{"formula": "BiSbTe3", "sg": "P2/m", "case": "interstitial Pd, an ordered alloy", "xc": "DD-RSH-CAM", "shortest Pd–Te bond length, q = 0 [Å]": 2.67}
{"formula": "rhombohedral antimony(III) telluride", "sg": "R-3m, no. 166", "case": "Pd_Sb defect", "xc": "HSE06 hybrid DFT", "shortest Pd–Te bond length, q = -1 [Å]": 2.67, "palladium displacement from the lattice site in the -1 charge state [Å]": 0.21, "shortest Pd–Te bond length, q = -3 [Å]": 2.63, "palladium displacement from the lattice site in the -3 charge state [Å]": 1.66}